Computed values

Formula; System; Theory; Remark; E_mix (reference: InGaSeTe and InGaSTe sheets of the same type) [meV atom⁻¹]
In3Ga3Se2STe3; sheet; PET-OMAD-S (machine-learned potential); doubtful: the cell and its end members may not have kept one structure; -2.118